When an Al atom (in C2H5Al; bonded to C, and to 4 W of the surface) of reacted AlEt3 (split into C2H5Al (on W) and 2 × C2H5 (on W)) on clean (110) surface of tungsten (adsorbate coverage of 0.88 per nm²) is calculated with PBEsol ΔSCF on r2SCAN+rVV10 geometries (remark: not checked against measurements; other products may be lower), the core-level Al 2p3/2 binding-energy shift (relative to Al bonded to 3 C in gaseous AlEt3, after adding the adsorbate-free surface's work function) is -2.01 eV. When the gas-phase dissociative ionization e⁻ + SiEtCl2 → SiEtCl + Cl⁺ + 2 e⁻ is calculated with CCSD(T)//ωB97X-D3(BJ) (remark: not checked against measurements), the thermochemical threshold energy at 0 K is 16.22 eV. When the N_O–F_O center in zincite (zinc oxide) (charge 0, atom: Zn with 1 N at 1.88 Å, 2 O at 1.96 Å and 1 F at 2.32 Å, 1.9 Å from the defect) is calculated with r2SCAN, the Bader charge of Zn (ground state) is 1.18 e and the change in the Bader charge of Zn (from the perfect crystal) is -0.09 e. When gaseous Rh(thd)(CO)2 (name: dicarbonyl(2,2,6,6-tetramethyl-3,5-heptanedionato)rhodium) is calculated with ωB97M-V//ωB97X-D3(BJ), the Rh 4d share of the extra electron's orbital in the relaxed anion is 38 %, the C 2p share of the extra electron's orbital in the relaxed anion is 26 %, the O 2p share of the extra electron's orbital in the relaxed anion is 15 %, the C 2s share of the extra electron's orbital in the relaxed anion is 13 %, the share of the extra electron's orbital in the relaxed anion that lies outside the free atoms' occupied shells is 6 % and the root-mean-square radius of the extra electron's orbital in the relaxed anion is 2.0 Å. When a Ga atom (bonded to 5 O at 1.81 to 2.06 Å) in amorphous phase of In-Ga-Zn-O with 3:1:2 cation stoichiometry (no defects, quench #7) is calculated with r2SCAN (remark: such values missed their lab check; a learned potential made the glass), the quadrupole coupling C_Q of ⁷¹Ga is -13.0 MHz and the field-gradient asymmetry η is 0.58. When randomly placed Ti atoms on Al sites in TiAl (P4/mmm) (11.8 per 100 lattice sites, or 24% of the Al sites) is calculated with LDA on PBEsol geometries, the density of states at the Fermi level is 1.0 states/(eV atom). When adsorbed cyclic CH(SiI3)CHCHCHCH on the Si-terminated RhSi(011) surface (MnP structure type, lattice parameters b < a < c) is calculated with rev-vdW-DF2, the shortest bond from adsorbate C to surface Si is 1.93 Å, the shortest bond from adsorbate C to surface Rh is 2.53 Å, the longest I-Si bond length within the adsorbate is 2.52 Å, the Si-C bond length within the adsorbate is 1.86 Å and the longest C-C bond length within the adsorbate is 1.56 Å. We ran r2SCAN + T-matrix and Boltzmann transport on B on Ga's site in β-Ga2O3 (C2/m) (tetrahedral Ga site, neutral, B relaxed off the site, 1e20 defects/cm³) (remark: this method missed its lab check) and found that its mean phonon-defect scattering rate from the mass change alone (1.5 THz) is 0.26 ns⁻¹, its mean phonon-defect scattering rate from the mass change alone (2 THz) is 0.90 ns⁻¹, its mean phonon-defect scattering rate from the mass change alone (3 THz) is 3.9 ns⁻¹, its mean phonon-defect scattering rate from the mass change alone (4 THz) is 16 ns⁻¹ and its mean phonon-defect scattering rate from the mass change alone (6 THz) is 45 ns⁻¹. When Sm-doped antipolar orthorhombic Pbca Hf0.5Zr0.5O2 with 12.5% Sm on the cation sites and 3.12% charge-compensating O vacancies on the O sites (no applied stress, one SQS realization with cell contents Hf14Zr14Sm4O62) is calculated with r2SCAN (remark: not checked against measurements; 4f levels left out), the theoretical band gap (counting any defect levels) is 4.19 eV. We ran r2SCAN on HSE06 geometries on H_i in wurtzite aluminum nitride (P63mc) (charge 0, spin 1/2, about C3v symmetry, nucleus: Al with 4 N at 1.88 to 1.90 Å, 3.69 Å from the atom with the most spin, mean of 3 alike) (remark: this charge is never the stable one) and found that its quadrupole coupling eQVzz/h of ²⁷Al is 1.83 MHz and its net spin on the atom (in its Voronoi cell) is 0.004 electrons. We ran r2SCAN on H bound to the Ir vacancy in iridium oxide (IrO2) (P42/mnm) (H in 1-fold O coordination) and found that its shortest H-O distance is 0.98 Å, its distance of H from the nearest ideal O site (an occupied one) is 0.96 Å and its distance of H from the nearest vacated Ir site is 1.1 Å. We ran rev-vdW-DF2 with spin-orbit coupling on a 3-layer stack of GaSe in AbbA BccB CaaC stacking (sites lettered from the bottom, anions in capitals) (remark: not checked against measurements) and found that its valence band maximum relative to the vacuum above (at 0.11 of the way from Γ to K) is -5.511 eV, its share of the valence band maximum on layer 1 from the bottom is 24 %, its share of the valence band maximum on layer 2 from the bottom is 48 %, its share of the valence band maximum on layer 3 from the bottom is 28 %, its conduction band minimum relative to the vacuum above (at Γ) is -4.384 eV and its share of the conduction band minimum on layer 1 from the bottom is 32 %. When the aqueous equilibrium [VOCl2(OH)(H2O)2] ⇌ [VO2Cl2]⁻ + 2 H2O + H⁺ is calculated with PBE0-D3(BJ)/SMD//B3LYP-D4 with no outer waters and a literature proton hydration energy (remark: the same calculation in ωB97M-V/SMD missed its lab check; the method's mean absolute error on like measurements is 4.1 log units), the pKa at 25 °C is -8.3. We ran r2SCAN on cobalt disilicide (CoSi2) (Fm-3m) (fluorite lattice, pulled along [100], free to deform laterally and in shear) (remark: run without spin, though a magnetic state lies lower at the highest stress; past the first instability in r2SCAN) and found that its strain energy (at 45% tensile strain) is 675.5 meV/atom, its strain energy (at 47.5% tensile strain) is 741.0 meV/atom, its strain energy (at 50% tensile strain) is 807.4 meV/atom, its strain energy (at 52.5% tensile strain) is 874.4 meV/atom, its strain energy (at 55% tensile strain) is 941.7 meV/atom and its strain energy (at 57.5% tensile strain) is 1009.0 meV/atom. We ran rev-vdW-DF2 on gaseous C9H27B3N6 (SMILES CN(C)B1N(C)B(N(C)C)N(C)B(N(C)C)N1C) (from the crystal with space group P-1, 2 formula units per primitive cell) and found that its dipole moment is 0.76 D and its mean B-N bond length is 1.451 Å. When an interstitial O2 in amorphous InGaZnO_x (In:Ga:Zn = 2:1:1) (cavity-adjacent position occupied in the 0 charge state by spin-triplet O2, with a 2.49 Å Zn–O bond and the second O uncoordinated by metal) is calculated with HSE06 (relaxed in HSE06) (remark: a learned potential made the glass; not checked against measurements, and a related check on crystals missed; one site in one model; includes a lasting rearrangement of the glass), the effective correlation energy U is 0.03 eV. When an O atom (neighbours Zn at 1.99 Å (which has 4 O), Zn at 2.05 Å (4 O), In at 2.12 Å (5 O), In at 2.20 Å (6 O)) in amorphous phase of In-Ga-Zn-O with 5:1:6 cation stoichiometry (defect-free, melt-quenched sample 1, broadened by 1 eV, energy scale aligned to the experimental peak of ZnO) is calculated with r2SCAN with a full core hole (remark: such values missed their lab check; a learned potential made the glass), the onset of the O K-edge absorption (where the cross-section reaches 0.25 Mb) is 531.92 eV, the centroid of the O K-edge absorption (over 528 to 548 eV) is 538.46 eV, the peak energy of the O K-edge absorption (1st of 2 peaks) is 534.3 eV and the peak energy of the O K-edge absorption (2nd of 2 peaks) is 538.5 eV. When Heusler MgNi2Sn (r2SCAN-optimized geometry) is calculated with HSE06 + Boltzmann transport with a constant relaxation time (remark: the same calculation in r2SCAN missed its lab check on Hall coefficients for a constant mean free path), the ordinary weak-field Hall coefficient at 295 K (negative if electron-like) is 0.406 ×10⁻¹⁰ m³/C. We ran CCSD(T)//ωB97X-D3(BJ) on the gas-phase dissociative electron attachment e⁻ + iPr-fmd → (CH3)2CHNCHNC(CH3)2⁻ + H (parent molecule: the neutral radical of the N,N'-diisopropylformamidinato ligand) (remark: not checked against measurements) and found that its thermochemical threshold energy at 0 K is 1.54 eV. When titanium solute at the Σ3[1-10](112) symmetrical tilt grain boundary in body-centered cubic molybdenum (on the most open Mo site of the GB, 1 solute/0.73 nm²) is calculated with r2SCAN (remark: this method missed its lab check), the segregation energy from a substitutional site in bulk Mo (negative if bound) is 0.13 eV. We ran HSE06 on r2SCAN+rVV10 geometries on P42/nmc HfO2 containing 6.25% uncompensated V_O per O site (variable-cell relaxation to zero stress, Hf32O60 supercell) (remark: the same calculation in r2SCAN+rVV10 missed its lab check; the tetragonal cell is distorted, and is tetragonal only on average) and found that its energy relative to the polar Pca21 phase is 56.0 meV per formula unit. We ran r2SCAN ΔSCF on r2SCAN+rVV10 geometries on an N atom (in C16H41HfN4; bonded to 2 C and Hf; N-C 1.46 Å, N-Hf 2.11 Å) of reacted Hf(NEt2)4 (turned into C16H41HfN4 (with H from the slab, on O)) on silanol-terminated SiO2 (α-cristobalite, (101) face) with 4.9 single ≡Si–OH sites per nm² (adsorbate coverage of 0.61 per nm²) (remark: not checked against measurements; other products may be lower) and found that its core-level N 1s binding-energy shift (relative to N bonded to 2 C and Hf in gaseous Hf(NEt2)4) is -0.44 eV, its initial-state part of the N 1s shift (relative to N bonded to 2 C and Hf in gaseous Hf(NEt2)4) is 0.08 eV and its final-state (screening) part of the N 1s shift (relative to N bonded to 2 C and Hf in gaseous Hf(NEt2)4) is -0.52 eV. When the reaction O-H* + Si(nPr)(OMe)3 → O-Si(nPr)(OMe)2* + MeOH (first ligand exchange) on hydroxylated monoclinic HfO2(-111), with 2.3 terminal OH and 2.3 bridging OH per nm² (1.31 nm² cell) is calculated with RPBE//r2SCAN+rVV10 (remark: not checked against measurements), the adsorption energy before reaction (negative if bound) is 0.53 eV, the reaction energy (from the separated reactants to the separated products) is 0.30 eV, the reaction energy (from the separated reactants to the separated products, at the best site found) is -0.25 eV, the reaction energy (from the separated reactants to the adsorbed products, before desorption) is -0.02 eV and the desorption energy of the gaseous product is 0.33 eV. When the step running along [1-210] that results from misorientation towards (10-10) on the (10-11) surface of ruthenium (Ru) (P63/mmc) (vicinal surface: (20-21), unreconstructed, step height: one layer, terrace width: 8.5 Å, terrace termination: short d_12, edge termination: 2nd lowest PBEsol energy, min. CN: 6 (Ru)) is calculated with LDA on rescaled PBEsol geometries (remark: the same calculation in r2SCAN+rVV10 missed its lab check; depends on the convention for the terraces' area, here their perpendicular projection), the step formation energy per period is 863 meV and the step formation energy per length is 322.8 meV/Å.